DFT results

At the r2SCAN+rVV10 level, neutral Ge on the Bi site (site 1 of 2) in GeBi2Sb2Te7 (space group P3m1) (36-atom host supercell, chemical potentials taken from the elemental phases) (remark: doubtful: it includes the strain energy of another functional's geometry) shows a formation energy of 1.0 eV. According to MACE-MPA-0+D3(BJ) (machine-learned potential), a neutral missing Zn atom in MgZnO2 (space group P-4m2) (32-atom host supercell, chemical potentials taken from the elemental phases) has a formation energy of 4.7 eV. According to DFT-PBE, a neutral Se vacancy (site 2 of 2) in KNaLi2Se2 (space group P4mm) (24-atom cell, from the pure elements) has a formation energy of 4.2 eV. According to r2SCAN+D3(BJ)-ATM, a neutral missing Na atom (site 2 of 2) in Na2PS3 (space group C2/m) (36-atom host supercell, chemical potentials taken from the elemental phases) (remark: doubtful: it includes the strain energy of another functional's geometry) has a formation energy of 3.6 eV. According to DFT-PBE, a neutral missing Si atom (site 2 of 2) in GeSi3O8 (space group C2) (24-atom host supercell, chemical potentials taken from the elemental phases) (remark: doubtful: it includes the strain energy of another functional's geometry) has a formation energy of 14.4 eV. At the DFT-PBE level, a neutral Hf vacancy in cubic SrHfO3 (space group Pm-3m) (40-atom cell, from the pure elements) shows a formation energy of 16.3 eV. At the DFT-PBE level, neutral Ni on the Sn site in D019 Ni3Sn (24-atom simulation cell, Ni-rich chemical potentials) shows a formation energy of 0.7 eV. According to DFT-PBE, neutral Li in an interstitial position in Sc2AlN3 (space group Immm) (30-atom host supercell, chemical potentials taken from the elemental phases) has a formation energy of 2.4 eV. According to DFT-PBE, a neutral N vacancy (next to 4 Al) in GaAl2N3 (space group P3m1) (24-atom cell, from the pure elements) (remark: doubtful: it includes the strain energy of another functional's geometry) has a formation energy of 5.3 eV. At the PET-OMAD-S (machine-learned potential) level, a neutral Sb interstitial in SnGe2Sb2Te6 (space group Cm) (33-atom cell, from the pure elements) (remark: doubtful: it includes the strain energy of another functional's geometry) shows a formation energy of 0.2 eV. At the PET-MAD-S 1.6 (machine-learned potential) level, a neutral missing Cu atom (site 2 of 2) in kesterite Cu2ZnSnSe4 (32-atom host supercell, chemical potentials taken from the elemental phases) shows a formation energy of 0.4 eV. At the DFT-r2SCAN level, neutral H in an interstitial position in Au3Cu3Sn2 (space group Amm2) (32-atom host supercell, chemical potentials taken from the elemental phases) (remark: doubtful: it includes the strain energy of another functional's geometry) shows a formation energy of 1.1 eV. According to MACE-MPA-0 (machine-learned potential), a neutral missing O atom (next to 1 Hf and 1 Zr) in Hf3ZrO8 (space group P-42m) (48-atom host supercell, chemical potentials taken from the elemental phases) has a formation energy of 4.3 eV. According to DFT-PBEsol, neutral Ge on the Si site (next to 3 Ge, 6 Si and 5 Ti) in Ti2GeSi3 (space group C222) (24-atom host supercell, chemical potentials taken from the elemental phases) has a formation energy of 0.3 eV. At the DFT-PBE level, a neutral missing O atom (next to 2 Sc and 1 Ta) in ScTaO4 (space group Cmmm) (24-atom host supercell, chemical potentials taken from the elemental phases) shows a formation energy of 6.5 eV. According to DFT-r2SCAN, neutral Te on the Se site in Cd2SeTe (space group R3m) (28-atom host supercell, chemical potentials taken from the elemental phases) has a formation energy of 0.3 eV. According to PET-MAD-S 1.6 (machine-learned potential), neutral C in an interstitial position in Ba3Au2 (space group R-3) (30-atom simulation cell, Ba-rich chemical potentials) has a formation energy of 1.5 eV. At the DFT (LDA) level, neutral H in an interstitial position in SrAu2Se4 (space group I4_1/a) (28-atom host supercell, chemical potentials taken from the elemental phases) shows a formation energy of 0.5 eV. According to PET-OMat-S (machine-learned potential), a neutral missing C atom (site 2 of 2) in Ti4C3N (space group R-3m) (32-atom host supercell, chemical potentials taken from the elemental phases) has a formation energy of 1.0 eV. According to DFT-PBE, a neutral missing O atom (next to 1 Pt and 2 Ru) in RuPtO4 (space group Cmmm) (24-atom host supercell, chemical potentials taken from the elemental phases) (remark: doubtful: it includes the strain energy of another functional's geometry) has a formation energy of 2.3 eV. At the PBEsol+D3 level, neutral O in an interstitial position in GaAlN2 (space group P3m1) (48-atom host supercell, chemical potentials taken from the elemental phases) (remark: doubtful: it includes the strain energy of another functional's geometry) shows a formation energy of 1.1 eV. At the MACE-MPA-0 (machine-learned potential) level, a neutral missing In atom in inverse perovskite La3InN (40-atom host supercell, chemical potentials taken from the elemental phases) shows a formation energy of 2.5 eV. According to MACE-MPA-0 (machine-learned potential), neutral S on the W site in a sheet of ReMoW2S8 (36-atom host supercell, chemical potentials taken from the elemental phases) has a formation energy of 4.6 eV. According to DFT-PBEsol, a neutral Zn-on-Cd antisite in CdZnSSe (space group Pmm2) (under +0.75% of biaxial strain in the (100) plane ({100} on the underlying tetragonal axes), 32-atom cell, from the pure elements) has a formation energy of -0.2 eV.